DFT results

chalcopyrite CuGaSe2 (space group I-42d), +1% biaxial strain in the (100) plane; HISS; min. optical phonon freq. at Γ (imag. as negative) 68.58 cm^-1